{"compound": "single gas-phase pair of neutral Li and Ti atoms", "system": "head-on approach along the lowest potential curve found, at the stated c.m. energy", "method": "scalar-relativistic ωB97M-V", "remark": "not checked against measurements", "distance of closest approach at 1 eV [Å]": 1.798, "distance of closest approach at 3 eV [Å]": 1.488, "distance of closest approach at 10 eV [Å]": 1.147, "distance of closest approach at 30 eV [Å]": 0.898, "distance of closest approach at 100 eV [Å]": 0.628, "distance of closest approach at 300 eV [Å]": 0.4181}